Computed values

Formula & Space group & Case & Theory & Remark & Result \\
\hline
the reaction CH2C(CH)N* → CH2CCH* + N* on Al-terminated θ-CuAl2(001) & - & - & harmonic transition-state theory on optB88-vdW//rev-vdW-DF2 & the same calculation in rev-vdW-DF2 missed its lab check on barriers & log10(k_rev/s⁻¹) at 300 °C, per site at unit coverages -4.3 \\
bare Mo(110) & - & N atom (bonded to 2 C and Zr, and to Mo of the surface; one of 3 alike) of intact adsorbed Zr(NMe2)4, coverage 0.89 per nm² & RPBE ΔSCF on r2SCAN+rVV10 geometries & its lab check passed, but had no case like this & binding energy of the N 1s photoemission line (zero at the Fermi level, calibrated using one measured line) 398.65 eV \\
c-Si & - & Ti interstitial, ground-state configuration in each charge state & hybrid DFT (HSE06) & - & change in defect formation energy at -1.5% volumetric strain under hydrostatic deformation, charge state 0 53 meV; change in defect formation energy at +1.5% volumetric strain under hydrostatic deformation, charge state 0 -50 meV; ΔEf at -2% biaxial strain in the (001) plane, lowest-energy defect orientation, q = 0 31 meV; change in defect formation energy at -1% strain under uniaxial stress along [110] for charge state 0, most favorable orientation 8 meV; change in defect formation energy at +1% strain under uniaxial stress along [110] for charge state 0, most favorable orientation -39 meV \\
amorphous oxide of In and Zn in the atomic ratio 1:3 & - & O atom (neighbours Zn at 1.90 Å (which has 4 O), Zn at 1.93 Å (4 O), In at 2.08 Å (5 O); 2.77 Å from the defect) at an O vacancy holding two H (charge 0; as two H on metals; the missing O was bonded to 1 In and 3 Zn; nearest metals Zn at 1.9 Å, Zn at 2.1 Å, Zn at 2.2 Å, In at 2.3 Å and Zn at 3.0 Å) & r2SCAN ΔSCF & not checked against measurements; a learned potential made the glass & O 1s binding energy relative to the average for oxygen in the defect-free film -0.34 eV \\
tetragonal (P42/nmc) Hf0.5Zr0.5O2 with Gd on 12.5% of the cation sites, Ce on 6.25% of the cation sites and compensating vacancies on 3.12% of the O sites & - & stress-free, one quasi-random Hf13Zr13Gd4Ce2O62 cell & r2SCAN+rVV10 & the tetragonal cell is distorted, and is tetragonal only on average; nearer to cubic than to tetragonal & average effective coordination number of Gd 7.7; mean bond distance of Gd to its bonded neighbours 2.351 Å; average effective coordination number of Hf 6.7; mean bond distance of Hf to its bonded neighbours 2.134 Å; average effective coordination number of Zr 7.0; mean bond distance of Zr to its bonded neighbours 2.169 Å \\
gas-phase ion-pair formation e⁻ + InBr3(py) → InBr2(py)⁺ + Br⁻ + e⁻ & - & py: pyridine & r2SCAN-D4//ωB97X-D3(BJ) & not checked against measurements & thermodynamic energy threshold E_thr at 0 K 6.52 eV \\
Al3Ti & I4/mmm & free-standing 1.07 nm thick (001) film, D022 structure, 5 atomic layers, both faces Al-terminated, 300 K, current along [010] & PBEsol on rescaled r2SCAN geometries & not checked against measurements & ballistic conductance per width G/W at -0.2 eV relative to the Fermi level 5.51 G₀/nm; ballistic conductance per width G/W at -0.1 eV relative to the Fermi level 5.66 G₀/nm; ballistic conductance per width G/W at +0.1 eV relative to the Fermi level 5.15 G₀/nm; ballistic conductance per width G/W at +0.2 eV relative to the Fermi level 5.05 G₀/nm \\
HfO2 & Pca21 & interstitial O, charge -1, spin 1/2, about C1 symmetry, nucleus: Hf with 8 O at 2.05 to 2.32 Å, 4.31 Å from the atom with the most spin & hybrid DFT (HSE06) & this charge is never the stable one; the electron may be partly the host's own; the isotropic part lacks core polarization & smallest-magnitude principal value of the ¹⁷⁷Hf hyperfine tensor 5.89 MHz; ¹⁷⁷Hf A-tensor eigenvalue of intermediate magnitude 5.99 MHz; principal component of A(¹⁷⁷Hf) with the largest absolute value 17.8 MHz \\